Calculated properties

HfTa3O8 (Cmmm, No. 65) was studied in DFT-LDA (remark: doubtful), where its density of electronic states g(E) within roughly 0.4 eV on either side of the Fermi level equals 0.805 states/eV per atom.

Within PBE+D3(BJ), TiMoSe2Te2 (Pm, No. 6) (at 0.5 GPa) is found to have a density of electronic states g(E) within roughly 0.4 eV on either side of the Fermi level of 0.636 states/eV per atom.

Within r²SCAN, Fe6Co5Ni (Pmmm, No. 47) is found to have a density of electronic states g(E) within roughly 0.4 eV on either side of the Fermi level of 0.546 states/eV per atom, an electron spin polarization in an energy window around EF of -52.76 % and a maximum site-projected spin moment of 3.099 Bohr magnetons.

Hf2NbTiO8 (P-42m, No. 111) (+1.5% biaxial strain in the (001) plane, other dimensions held) was studied in GGA-PBEsol (remark: doubtful), where its density of electronic states g(E) within roughly 0.4 eV on either side of the Fermi level equals 0.373 states/eV per atom.

Within PW91, Mn2CuNiIn8 (P422, No. 89) is found to have a density of electronic states g(E) within roughly 0.4 eV on either side of the Fermi level of 0.459 states/eV per atom, an electron spin polarization in an energy window around EF of 1.03 % and a maximum site-projected spin moment of 3.270 Bohr magnetons.

Within GGA-PBEsol, La3FeAl2O9 (P4/mmm) (+2% uniaxial strain along [001], other dimensions held) is found to have a density of electronic states g(E) within roughly 0.4 eV on either side of the Fermi level of 0.181 states/eV per atom, an electron spin polarization in an energy window around EF of -52.17 %, a maximum site-projected spin moment of 2.228 Bohr magnetons, a strain energy Es of 4.359 meV/atom and a uniaxial stress σ (positive in tension) of 6.621 GPa.

PbRu3O8 (C2/m, No. 12) (-1% uniaxial strain along [001]) was studied in GGA-PBE, where its density of electronic states g(E) within roughly 0.4 eV on either side of the Fermi level equals 0.625 states/eV per atom, its strain energy Es equals 0.320 meV/atom and its uniaxial stress σ (positive in tension) equals -0.933 GPa.

Within revTPSS, RuCo2PtSi8 (P2/m, No. 10) is found to have a density of electronic states g(E) within roughly 0.4 eV on either side of the Fermi level of 0.342 states/eV per atom.